Computed values

Calculations on a threefold-coordinated Si with two O and one Si neighbours and an unpaired dangling bond, near the SiO<sub>2</sub>/Si(001) interface (model 2) (0.9 Å into the amorphous SiO2 from interface 1, total charge 0, reaction: Si-H + H2O → Si-OH + H2) with HSE06 + transition-state theory with a kT/h prefactor (remark: one path at one site in one model; the products have a lower arrangement; not checked against measurements) yield a log10 of the zero-point-corrected reverse rate per second (at 125 °C) of -4.4 and a log10 of the zero-point-corrected reverse rate per second (at 400 °C) of 2.9.
Calculations on non-defect Zn-O bond near the interface of a-InGaZn<sub>4</sub>O<sub>7</sub> covered by a-HfO<sub>2</sub> (0.2 Å into the amorphous HfO2 from interface 1, total charge 0, reaction: among the atoms of Zn-O + H2O, a step that breaks O-Hf and O-H and forms Ga-O, Zn-O, Zn-O, O-Hf and O-H) with HISS + transition-state theory with a kT/h prefactor (remark: one path at one site in one model; a more direct path may be much lower; an end point may not be fully relaxed; the products have a lower arrangement; not checked against measurements) yield a log10 of the zero-point-corrected reverse rate per second (at 125 °C) of 10.4 and a log10 of the zero-point-corrected reverse rate per second (at 400 °C) of 11.6.